{"compound": "Fe2TiIn", "space_group": "P4/mmm", "method": "r2SCAN", "spectral width of the hyperbolic regime [eV]": 0.00, "⟨ε_2^inter⟩ (800–2500 nm)": 31}
{"compound": "BaSr₂Zn₆", "space_group": "P6/mmm, No. 191", "method": "r2SCAN", "electric field gradient V_zz at Ba [×10²¹ V/m²]": -7.81, "barium electric field gradient (EFG) asymmetry parameter": 0.00, "magnitude of the Ba quadrupole coupling constant [MHz]": 44.5, "position of the highest-frequency peak in the barium NQR spectrum [MHz]": 22.3, "electric field gradient V_zz at Sr [×10²¹ V/m²]": -2.23, "strontium electric field gradient (EFG) asymmetry parameter": 0.00}
{"compound": "La₆As₃TeSe₂", "space_group": "C2/m, No. 12", "method": "r2SCAN+rVV10", "(ρλ)_max (worst transport axis) [×10⁻¹⁶ Ω m²]": 24.3}
{"compound": "K₂TlCrBr₆", "space_group": "P2₁/c, No. 14", "method": "r2SCAN+U+rVV10", "max. atomic-sphere spin moment m_s [μB]": 2.93, "energy by which the best altermagnetic configuration is favored over the best non-altermagnetic one [meV per magnetic atom]": -0.9}